α-cristobalite SiO2 (101) with silanol number αOH = 4.9 nm⁻² (single silanols), C atom (in C2H5OSb; bonded to 2 H, O and C) of the adsorbed product of the step O-Sb(OEt)2* + H → O-Sb(OEt)* + EtOH (earlier: Sb(OEt)3 binds at O-H and loses OEt as EtOH), adsorbed at a surface density of 0.61 × 10¹⁴ per cm² / PBEsol ΔSCF on r2SCAN+rVV10 geometries (remark: not checked against measurements; the product may have lower forms; less sure, as electrons probably drifted into a level that the hole pulls down) / core-level C 1s binding-energy shift (relative to C bonded to 2 H, O and C in gaseous Sb(OEt)3) -0.19 eV
bare, unpassivated amorphous HfO2, C atom (bonded to 3 H and C) of intact adsorbed EtOH, adsorbed at a surface density of 0.84 × 10¹⁴ per cm² / r2SCAN ΔSCF on r2SCAN+rVV10 geometries (remark: not checked against measurements; one small patch, and a learned potential made the glass; at best metastable, as a reacted form is lower) / core-level C 1s binding-energy shift (relative to C bonded to 3 H and C in gaseous EtOH) -0.14 eV / initial-state part of the C 1s shift (relative to C bonded to 3 H and C in gaseous EtOH) 1.16 eV / final-state (screening) part of the C 1s shift (relative to C bonded to 3 H and C in gaseous EtOH) -1.30 eV